[HSE06 on r²SCAN geometries] amorphous InGaZnO4, In atom (bonded to 5 O; to 6 O without the defect; 2.22 Å from the defect) at an O vacancy (charge 0; the missing O was bonded to 3 In and 1 Ga; nearest metals Ga at 1.4 Å, In at 1.9 Å, In at 2.2 Å, In at 2.6 Å and Ga at 3.4 Å) (remark: such values missed their lab check, which had only other elements; a learned potential made the glass): quadrupole coupling C_Q of ¹¹⁵In = -81 MHz